## 3C-silicon carbide (F-43m), F interstitial defect, defect charge of +1
DFT-PBEsol results
remark: from a small supercell, whose images affect the defect strongly
distance between F and its nearest C neighbour: 1.51 Å
distance between F and its nearest Si neighbour: 1.66 Å
2nd shortest F-C interatomic distance around F: 2.28 Å
F–Si distance (2nd to 3rd nearest Si atoms): 2.37 Å

## carbon (Fd-3m), F interstitial defect, neutral charge state with 1 unpaired electron
DFT-PBEsol results
remark: from a small supercell, whose images affect the defect strongly
distance between F and its nearest C neighbour: 1.31 Å
2nd shortest F-C interatomic distance around F: 1.53 Å
d(F–C) for the 3rd nearest C atom: 1.88 Å
d(F–C) for the 4th–5th nearest C atoms: 1.97 Å